DFT results

Ho2Ir2Si in Immm / r²SCAN (remark: 4f moments left out) / magnetic moment per atom 0.00 μB/atom
Na2UW2O10 in P-1 / r²SCAN / magnetic moment per atom 0.00 μB/atom